DFT results

Q: What does r2SCAN+rVV10 give for the etch step (*Ge)2GeF2 + HF(g) → (*Ge)GeF3 + *GeH (HF breaking the Ge-Ge back bond; once the site has reacted with 1 HF) on dimerized Ge(100)-(2×1) with one terminal Ge-H bond per dimer atom (1.28 nm² cell)?
A: The product Ge-F bond length (new bond) is 1.73 Å and the product Ge-H bond length (new bond) is 1.55 Å.

Q: What does r2SCAN+rVV10 give for the etch step (*Si)2(*SiF)GeF + F2(g) → (*Si)2GeF2 + *SiF2 (F2 breaking the Ge-Si dimer bond; Ge in place of the reacting Si atom) on Si(100)-(2×1), with one F on each dimer atom (1.18 nm² cell)?
A: The Ge-F distance of the newly formed bond in the product is 1.72 Å and the Si-F distance of the newly formed bond in the product is 1.59 Å.